Q: What does DFT-PBEsol give for In4B4P2Sb3As3 (Fmm2)?
A: The formation energy is 0.20 eV per atom.